Task: estimate the DFT-PBEsol result for As on the O site (4-fold site) in perovskite VYO$_{3}$ (Pnma) (1 in 24).
Answer: density of states within about 0.4 eV of the Fermi level 0.476 states/eV per atom, spin polarisation near the Fermi level 95.52 %, net spin moment of the cell 15 μB and largest spin moment on one atom 1.501 μB

Task: estimate the DFT (LDA) result for a neutral Al monovacancy in trigonal AlRuZr (P31m) (27-atom cell).
Answer: density of states within about 0.4 eV of the Fermi level 0.689 states/eV per atom

Task: estimate the DFT (LDA) result for a neutral Y vacancy in Mg2Y2Cu (C2/c) (30-atom cell).
Answer: density of states within about 0.4 eV of the Fermi level 0.851 states/eV per atom

Task: estimate the optPBE-vdW result for Al on the Nb site (site 3 of 3) in 4H-NbSe$_{2}$ (1 in 12).
Answer: density of states within about 0.4 eV of the Fermi level 0.723 states/eV per atom

Task: estimate the BEEF-vdW result for Bi on the Te site in trigonal MoSnSe$_{3}$Te (P3m1) (1 in 4).
Answer: density of states within about 0.4 eV of the Fermi level 0.329 states/eV per atom

Q: What does HISS give for orthorhombic Al$_{8}$CoRu$_{7}$ (Cmmm)?
A: The density of states within about 0.4 eV of the Fermi level is 0.476 states/eV per atom.

Task: estimate the DFT-PBEsol result for Cu on the Pt site in tetragonal Pt$_{2}$RuNb (P4/mmm) (12.5% Cu).
Answer: density of states within about 0.4 eV of the Fermi level 0.519 states/eV per atom

Q: What does DFT-r2SCAN give for Ag8Cu8PO11 (C222) (remark: doubtful: the cells may be in different spin or electronic states, so their differences needn't come from the stated change)?
A: The density of states within about 0.4 eV of the Fermi level is 0.311 states/eV per atom.

Task: estimate the N12 result for tetragonal CsZn4PAs2 (#123).
Answer: density of states within about 0.4 eV of the Fermi level 0.092 states/eV per atom

Q: What does TASK give for a neutral Sn-on-Bi antisite defect in rhombohedral BiSnIn$_{2}$Au$_{2}$ (R3m) (24-atom cell)?
A: The density of states within about 0.4 eV of the Fermi level is 0.335 states/eV per atom.

Task: estimate the DFT-r2SCAN result for a neutral Cu vacancy in ScCu2Al3 (P6/mmm) (36-atom cell).
Answer: density of states within about 0.4 eV of the Fermi level 0.285 states/eV per atom

Q: What does DFT-PBEsol give for Mg substituting for Sn in EuCdSn (P63mc) (1 in 12) (remark: doubtful)?
A: The density of states within about 0.4 eV of the Fermi level is 2.557 states/eV per atom.

Q: What does optB88-vdW give for Y on the Hf site in rhombohedral Hf$_{2}$CSn (R-3m) (1 in 14)?
A: The density of states within about 0.4 eV of the Fermi level is 0.415 states/eV per atom.

Q: What does DFT-HSE06 give for a neutral Ta vacancy (16-fold site) in Ta12V (R-3m) (52-atom cell)?
A: The density of states within about 0.4 eV of the Fermi level is 0.736 states/eV per atom.

Task: estimate the DFT-HSE06 result for TaRhNiCu (I-4m2).
Answer: density of states within about 0.4 eV of the Fermi level 0.354 states/eV per atom

Task: estimate the r2SCAN+SOC result for tetragonal PdRh$_{2}$Ti (P4/mmm).
Answer: density of states within about 0.4 eV of the Fermi level 0.791 states/eV per atom

Task: estimate the DFT-PBEsol result for a neutral Sc monovacancy in tetragonal ZnAg$_{3}$Sc$_{2}$Mg$_{2}$ (P-4m2) (32-atom cell).
Answer: density of states within about 0.4 eV of the Fermi level 0.607 states/eV per atom

Task: estimate the DFT-PBEsol result for Hf on the Lu site in orthorhombic AlPtLu (Pnma) (1 in 8).
Answer: density of states within about 0.4 eV of the Fermi level 0.497 states/eV per atom

Q: What does SOGGA11 give for Pb on the Ag site in orthorhombic SnAg$_{2}$Ba$_{5}$ (Fmmm) (1 in 8)?
A: The density of states within about 0.4 eV of the Fermi level is 0.911 states/eV per atom.

Q: What does r2SCAN+rVV10 give for S on the Bi site (8-fold site) in monoclinic Bi$_{2}$RuO$_{6}$ (C2/m) (1 in 8)?
A: The density of states within about 0.4 eV of the Fermi level is 0.358 states/eV per atom.

Q: What does r2SCAN+SOC give for Pb on the Al site (next to 6 Al and 6 Nb) in tetragonal Al$_{5}$Nb$_{3}$ (P4/mmm) (1 in 20)?
A: The density of states within about 0.4 eV of the Fermi level is 0.432 states/eV per atom.

Task: estimate the DFT-HSE06 result for a neutral Y monovacancy in cubic Y$_{4}$Si$_{3}$ (I-43d) (28-atom cell).
Answer: density of states within about 0.4 eV of the Fermi level 0.374 states/eV per atom

Task: estimate the HSE03 result for triclinic Ni$_{4}$PtPd$_{3}$Fe$_{6}$ (P1) (remark: doubtful: the cells may be in different spin or electronic states, so their differences needn't come from the stated change).
Answer: density of states within about 0.4 eV of the Fermi level 0.404 states/eV per atom, spin polarisation near the Fermi level -47.32 % and largest spin moment on one atom 3.331 μB

Q: What does r2SCAN+SOC give for monoclinic Al$_{3}$TiTa$_{11}$C$_{9}$ (Cm) (far pair)?
A: The density of states within about 0.4 eV of the Fermi level is 0.278 states/eV per atom.